First-principles data

TiN(111), with a full layer of O in the places of the next N, and H on one O in three, N atom (in N2, which has no bond to the surface; bonded to N; accepting an H bond from O; one of 2 alike) of reacted N2O (split into N2 (with no bond to the surface) and O (on Ti)), coverage 1.08 per nm²; r2SCAN ΔSCF on r2SCAN+rVV10 geometries (remark: its lab check passed, but had no case like this; an idealized termination; other products may be lower); N 1s XPS shift due to initial-state effects, measured from the substrate's own peak 2.35 eV